{"compound": "Ti3ZrO8", "space_group": "P-42m", "method": "DFT-PBEsol", "average high-frequency dielectric constant": 7.289, "directionally averaged long-wavelength refractive index": 2.700, "optical anisotropy Δn (n_e − n_o)": -0.326}